Simulation summary

formula	symmetry	theory	energy of formation [eV/atom]
ScVO4	P2/c	r2SCAN	-3.1